Task: estimate the HSE result for an As-for-Ga substitution (AsGa) in α-gallium(III) oxide (space group R-3c, no. 167) (with the pure elements as reservoirs) (remark: not checked against measurements).
Answer: defect formation enthalpy with the Fermi energy at midgap 1.80 eV, defect charge state q (E_F at midgap) 2 e, defect formation energy at the valence band maximum (q = +2) -2.83 eV and defect formation energy at the valence band maximum (q = 0) 4.17 eV

Task: estimate the B2GP-PLYP-D3(BJ)//ωB97X-D3(BJ) result for gaseous MoCl2(NMe2)⁻ (quintet, anion of: dichloro(dimethylamido)molybdenum).
Answer: electronic energy of the triplet state with respect to the quintet state 0.26 eV

Q: What does transition-state theory on ωB97M-V//r2SCAN+rVV10 give for tetraisopropoxohafnium adsorbed on amorphous Si₃N₄ surface with 4.3 NH₂ nm⁻² and 4.3 NH nm⁻² (2.33 nm² cell) (remark: not checked against measurements; one patch of a glass that a learned potential made; the slab has a lower form)?
A: The activation energy of non-dissociative desorption at 250 °C (Arrhenius) is 2.20 eV, the common logarithm of k_des in s⁻¹ for the molecularly adsorbed species leaving intact at 150 °C is -2.8, the common logarithm of k_des in s⁻¹ for the molecularly adsorbed species leaving intact at 250 °C is 2.3, the common logarithm of k_des in s⁻¹ for the molecularly adsorbed species leaving intact at 350 °C is 5.7 and the common logarithm of k_des in s⁻¹ for the molecularly adsorbed species leaving intact at 450 °C is 8.1.

Q: What does r2SCAN+rVV10 give for cerium-substituted ZrO₂ in the antipolar Pbca structure with a dopant cation fraction of 12.5% and plane-by-plane filling of contiguous cation planes normal to the polar cell's b axis (stress-free, Zr28Ce4O64 cell)?
A: The mean q_B(Ce) is 2.41 e, the mean q_B(Zr) is 2.69 e and the mean q_B(O) is -1.33 e.